Calculated properties

orthorhombic GeS2 (space group Fdd2), carbon substituting for sulfur (CS) (site 1 of 3), 1 in every 24 substituted / HSE06 / computed widest gap near the Fermi level 2.738 eV / computed gap between filled and empty levels 2.738 eV / net spin moment of the cell 2 μB / largest spin moment on one atom 1.102 μB [experiment: undoped GeS2 (amorphous): optical gap 3.15 eV]
monoclinic In5S7 (space group C2/m), tellurium substituting for sulfur (TeS) (site 3 of 4), 1 in every 21 substituted / r2SCAN / lattice constant a 12.72 Å / lattice constant b 3.819 Å / lattice constant c 11.61 Å / mean distance from the doped site to its 4 nearest neighbours 2.950 Å / change in volume per atom 1.742 %
SrRhPdP2 (space group I-4m2), In substituting for Pd, 1 in 5 / MACE-MPA-0 (machine-learned potential) / substitution energy 1.64 eV
hexagonal Ni2YCaAs2 (space group P63/mmc), neutral calcium on the arsenic site (CaAs), simulation box of 36 atoms / r2SCAN+rVV10 / density of states within about 0.4 eV of the Fermi level 0.466 states/eV per atom
(11-20)-oriented rhombohedral GaAcF6 surface (space group R-3m), 10.7 Å thin film / HSE06 / surface energy 0.30 J/m²
(1 1 0)-oriented tetragonal MgSrBa2 surface (space group P4/mmm), 12.2 Å thin film / r2SCAN+SOC / work function 2.51 eV
TiRh4Zn2Al (space group P4/mmm) / r2SCAN / density of states within about 0.4 eV of the Fermi level 0.240 states/eV per atom
rhombohedral VSb3Se8 (space group R-3m), sheet, number of layers: 2 / rVV10 / cleavage energy 0.40 J/m²
(1 0 0)-oriented monoclinic Mn2V6Ti surface (space group C2/m), 13.2 Å thin film / PBEsol / work function 4.22 eV
Sc5Ru4Ga (space group P4/mmm), neutral Sc vacancy (site 3 of 3), 40-atom cell / r2SCAN / mean outward shift of the defect site's first shell of neighbours -0.158 Å / largest shift of a host atom 0.431 Å
orthorhombic SrAs (space group Immm), neutral arsenic self-interstitial (As_i), 32-atom supercell, Sr-rich conditions / MACE-MPA-0 (machine-learned potential) / formation energy 2.09 eV
(1 1 0)-oriented tetragonal Al2FeSc surface (space group P4/mmm), 6.2 Å thin film / rMS-RPBEl (remark: doubtful: it includes the strain energy of another functional's geometry) / surface energy 1.43 J/m²
monoclinic AlGa3N2As2 (space group Cm), neutral aluminum self-interstitial (Al_i), simulation box of 32 atoms / LDA / density of states within about 0.4 eV of the Fermi level 0.140 states/eV per atom
monoclinic HgMg3Se4 (space group Cm) / r2SCAN / volume 27.1 Å³ per atom
orthorhombic AlGa3PAs3 (space group Pmm2), neutral gallium on the phosphorus site (GaP), simulation box of 32 atoms / PBEsol (remark: doubtful) / net spin moment of the cell 0.295 μB / largest spin moment on one atom 0.043 μB
Al4SnSiTe2 (space group I-4) / PBEsol / bulk modulus 51 GPa
kotulskite (PdTe), (10-10) surface, 10.8 Å thin film / LDA / density of states within about 0.2 eV of the Fermi level 0.471 states/eV per atom
(0 1 0)-oriented monoclinic Y5S6 surface (space group C2/m), 5.8 Å thin film / HSE06 (remark: doubtful: it includes the strain energy of another functional's geometry) / surface energy 1.48 J/m²
Zr2TiNbN4 (space group P4mm), neutral N vacancy (next to 1 Ti and 5 Zr), 32-atom cell / r2SCAN+SOC / density of states within about 0.4 eV of the Fermi level 0.396 states/eV per atom
cubic Rh7Mg4As6 (space group Im-3m), copper substituting for magnesium (CuMg), 1 in every 8 substituted / PBEsol / density of states within about 0.4 eV of the Fermi level 0.348 states/eV per atom
Ga3ZnY, (100) film, thickness ≈ 8 Å, Sn substituted for the outermost Ga / HSE06 / work function 3.86 eV
cubic Ti4P3 (space group I-43d) / PBEsol+DMFT / largest lasting moment of a d shell in the paramagnet 0.121 μB / largest instantaneous moment of a d shell 1.635 μB
VZr2S4Te2, sheet / r2SCAN / lattice constant a 3.598 Å / lattice constant b 19.33 Å / height between the outermost atoms 3.935 Å
trigonal Hf3GeCN (space group P-3m1), silicon substituting for germanium (SiGe), 1 in every 6 substituted / r2SCAN+D3(BJ) / substitution energy 0.10 eV